HSE06 run on single O2 molecule in an interstitial position in amorphous 1:5 In-Ga oxide, at a site beside a void where it rests at charge 0 as a triplet O2 molecule, with O bonded to In at 2.55 Å, and O bonded to no metal (remark: a learned potential made the glass; not checked against measurements, and a related check on crystals missed; one site in one model; includes a lasting rearrangement of the glass) finished: transition level ε(0/2-) measured down from the CBM = 0.95 eV, transition level ε(0/1-) measured down from the CBM = 1.17 eV